DFT results

Compound, Case, Method, Remark, N-N distance in the transition state (breaking bond) [Å], Magnitude of the transition state's imaginary frequency (rigid slab) [cm-1], Net Bader charge on the adsorbate in the transition state [e], Zero-point correction to the forward barrier [eV]
the reaction N2H4* → 2 NH2* on Ir(111) precovered with 1.9 (Cp) per nm², 1.61 nm² cell, rev-vdW-DF2, the layer has a lower arrangement that the search missed, 1.81, 382, 0.02, -0.08